ωB97M(2)//PBE0-D3(BJ) gives the gas-phase reaction WCl5(PMe3) → WCl5 + PMe3 (remark: this method missed its lab check; spin-orbit coupling is treated only roughly) a BDE at 298 K of 151.1 kJ/mol. RPBE//rev-vdW-DF2 gives *CH₂C(O)CC(CH)O + *O → *CH₂C(O)CC(C)O + *OH on Mo(110) (remark: not checked against measurements) a ΔE_rxn (species adsorbed separately) of 0.77 eV.